Calculated properties

Crystal & System & Functional & Remark & net Al GPC at 100 °C [atoms/nm²] & net Cu GPC at 100 °C [atoms/nm²] \\
\hline
thermal ALD of CuAl2 on Al/Cu-terminated θ-CuAl2(101) from Cu(hfac)2, then AlI3, then H2 & doses: 10 Pa for 2 s then 100 Pa for 10 s then 100 Pa for 10 s, with 5 s purges, hfac: hexafluoroacetylacetonate & a mean-field microkinetic model on RPBE//rev-vdW-DF2 (worse than guessing on published processes) & this model missed its lab check; the precursor already loosens a ligand as it lands; the model has no sink for the precursor's carbon, so any that stays limits growth; saturation is unsure, as dense layers rebuild the surface; no growth of CuAl2, with solid C favoured; that may be false, as this functional puts deposition too far uphill & 0.00 & 0.00 \\